Simulation summary

DFT (LDA) predicts that GaAlSb2 (space group Pmn21) has a bulk modulus K of 56 GPa.

DFT-PBEsol gives SrSnF$_{6}$ (space group #166) (remark: doubtful: the cell is unstable against strain in DFT) an elastic modulus C$_{11}$ of 71.16 GPa, an elastic modulus C$_{12}$ of 69.33 GPa, an elastic modulus C$_{13}$ of 35.04 GPa, an elastic modulus C$_{33}$ of 120.2 GPa and an elastic modulus C$_{44}$ of 12.87 GPa.

DFT-r2SCAN gives wurtzite-stannite Cu$_{2}$CdSiSe$_{4}$ (uniaxial [100] strain of +2%) a ΔE vs. the undeformed cell of 1.943 meV per atom and a uniaxial stress σ (positive in tension) of 1.394 GPa.

DFT-r2SCAN gives Y$_{2}$Ni$_{2}$Te (space group #187) (+2% (0001) biaxial strain, out-of-plane dimension fixed) (remark: without LO-TO splitting) a highest phonon wavenumber at q = 0 (without LO–TO splitting) of 209 cm⁻¹.